{"compound": "amorphous In-Ga-Zn oxide (In:Ga:Zn = 1:2:1)", "system": "Ga atom (bonded to 4 O; to 5 O without the defect; 3.52 Å from the defect) at interstitial H (charge -1; as a hydroxyl; nearest metals In at 2.7 Å, In at 2.9 Å, Ga at 3.1 Å, Ga at 3.2 Å and In at 3.2 Å)", "method": "HSE06 on r2SCAN geometries", "remark": "such values missed their lab check; a learned potential made the glass; metals trap two of the electrons, and in HSE06 such forms are almost never as stable as charge +1; includes a lasting rearrangement of the glass", "gallium-71 quadrupolar coupling C_Q [MHz]": 11.2}
{"compound": "intermediate 2 of the SiF₃-OSiH₃ + HF₂⁻ reaction in water (Si–O scission, cluster model of SiO₂)", "system": "2 further explicit waters, etchant at 1 mol/L, associative path; at this point: adduct", "method": "ωB97M-V/SMD//B3LYP-D4", "Wiberg bond index of the Si–O bond to the leaving group": 0.56, "IAO charge on the central Si atom [e]": 1.98, "net atomic charge of the leaving O from IAO population analysis [e]": -1.05}
{"compound": "SiH₂I₂* → SiHI₂* + H* on Si-terminated PtSi(011) (b < a < c) with 5.1 F nm⁻² preadsorbed", "system": "surface cell area 1.58 nm²", "method": "optB88-vdW//rev-vdW-DF2", "remark": "not checked against measurements; it may split as it lands", "energy change of the surface reaction, each species adsorbed on its own [eV]": 0.03}
{"compound": "ordered Ga₀.₈₇₅Al₀.₁₂₅As", "space_group": "#216", "system": "Arᵢ, ordered phase of the alloy", "method": "r2SCAN with HSE06 band edges", "remark": "a lower state may be missing", "only stable charge state [e]": 0.00}